1. Mn diffusion along the (10-11)[1-210] symmetric tilt grain boundary in hcp Ru: r2SCAN (remark: this method missed its lab check) segregation energy from the energetically most favorable site in bulk ruthenium (negative if exothermic) -0.24 eV
2. Mo diffusion along the coincidence interface of Ru(0001) with β-Si3N4(0001), matched at 25:3 surface cells, rotated by 30°, Si3N4 strained by 2.6% and 2.6%: PBEsol (remark: the same calculation in r2SCAN missed its lab check; an idealized interface) segregation energy from the energetically most favorable site in bulk ruthenium (negative if exothermic) -0.50 eV
3. C diffusion along the coincidence interface of Ru(0001) with N-terminated wurtzite AlN(000-1), matched at 4:3 surface cells, rotated by 30°, AlN strained by 0.5% and 0.5%: RPBE (remark: the same calculation in r2SCAN missed its lab check; an idealized interface) segregation energy from the energetically most favorable site in bulk ruthenium (negative if exothermic) -0.58 eV
4. O diffusion along the coincidence interface of Ru(0001) with Ta-terminated WC-type TaN(0001), matched at 16:13 surface cells, rotated by 13.9°, TaN strained by 2.2% and 2.2%: r2SCAN (remark: this method missed its lab check; an idealized interface) segregation energy from the energetically most favorable site in bulk ruthenium (negative if exothermic) -3.89 eV